Crystal; Case; Functional; Remark; Result
aqueous cleavage of the Si-O bond of Si(OSi(OH)3)F2-OSi(OH)3 (a cluster model of SiO2) by HF2⁻; 3 added explicit waters, c(etchant) = 1 mol/L, associative path instead of the lowest path located; ωB97M-V/SMD//B3LYP-D4; "this method missed its lab check; rough, as a constrained structure stands in for a saddle"; ΔG‡(25 °C, largest rise from reactants or any earlier minimum) 29.1 kJ/mol
breaking by water, helped by H3PO4, of the Si-Si bond of an edge SiF2-Si on a ten-atom silicon cage capped with H (a (100)-face cluster model of silicon), in aqueous solution; 3 additional explicit water molecules, 1 M etchant, associative mechanism; r2SCAN-D4/SMD//B3LYP-D4; this method missed its lab check; "ΔG‡(25 °C, largest rise from reactants or any earlier minimum) 78.8 kJ/mol; log10 of the per-bond transition state theory rate in s⁻¹ at 25 °C in 1 M etchant -1.0"